Computed values

β-platinum(IV) oxide; r2SCAN+U; net moment: 0.00 μB per atom
MgGeO2(OH)2 (P21); HSE06+D3; energy of formation: -1.82 eV per atom
Ti3RuIr (I4mm); r2SCAN; energy of formation: -0.78 eV per atom
ClF6 (Im-3m); r2SCAN; volume: 14.2 Å³ per atom
LiCoN (Pnma); r2SCAN; bulk modulus: 68 GPa
RuV2O7 (Cmcm); r2SCAN+rVV10; largest atomic moment: 0.66 μB; magnetisation: 0.00 T; lead of parallel spins over the best other order: -88.4 meV per magnetic atom
CsAlTe2 (C2/c); HSE06; calculated band gap: 2.78 eV
FeTiO3F (P41); r2SCAN+U; largest atomic moment: 3.94 μB; magnetisation: 0.00 T; lead of parallel spins over the best other order: -119 meV per magnetic atom
AgSbTe3 (C2); HSE06+D3; volume: 28.2 Å³ per atom
Cu2AsF (P63/mmc); r2SCAN+rVV10; density: 6.87 g/cm³; energy above competing phases: 266 meV/atom; cohesive energy: 3.55 eV/atom; states at Fermi level: 0.36 per eV per atom
PdZrF8 (P21/c); r2SCAN+rVV10; net moment: 0.00 μB per atom
Cr2Ru3Al (P-3m1); r2SCAN; density: 9.10 g/cm³; energy above competing phases: 58 meV/atom; cohesive energy: 5.10 eV/atom; states at Fermi level: 0.79 per eV per atom
NiCoMnMo4B7N7SeS7Cl6 (P3); r2SCAN+rVV10 (remark: the magnetic order is undecided); net moment: 0.00 μB per atom
In2HfO5 (P21/c); r2SCAN; calculated least direct gap: 2.49 eV
triniobium aluminide (Nb3Al) (P42/n), (310) surface; r2SCAN; surface energy: 2.11 J/m²
NbAsO3 (Immm); r2SCAN+rVV10; volume: 11.7 Å³ per atom